Computed values

At the r2SCAN+U level, CsNiScF6 (Imma) shows a field gradient Vzz (Cs) of -1.50 ×10²¹ V/m², a field gradient's asymmetry (Cs) of 0.82, a quadrupole coupling size (Cs) of 0.125 MHz, a highest NQR line (Cs) of 0.025 MHz, a field gradient Vzz (Ni) of -3.48 ×10²¹ V/m² and a field gradient's asymmetry (Ni) of 0.05.
According to r2SCAN+rVV10, BaPaBr6 (C2/m) has a field gradient Vzz (Ba) of -6.45 ×10²¹ V/m², a field gradient's asymmetry (Ba) of 0.73, a quadrupole coupling size (Ba) of 36.8 MHz and a highest NQR line (Ba) of 20.0 MHz.
According to DFT (r2SCAN), YMnGa4 (Cmcm) has a field gradient Vzz (Y) of -1.91 ×10²¹ V/m², a field gradient's asymmetry (Y) of 0.46, a field gradient Vzz (Mn) of -3.21 ×10²¹ V/m², a field gradient's asymmetry (Mn) of 0.24, a quadrupole coupling size (Mn) of 25.7 MHz and a highest NQR line (Mn) of 7.61 MHz.
At the r2SCAN+U+rVV10 level, Na2NiBr4 (Cmmm) shows a field gradient Vzz (Na) of -0.41 ×10²¹ V/m², a field gradient's asymmetry (Na) of 0.24, a quadrupole coupling size (Na) of 1.04 MHz, a highest NQR line (Na) of 0.523 MHz, a field gradient Vzz (Ni) of -1.01 ×10²¹ V/m² and a field gradient's asymmetry (Ni) of 0.00.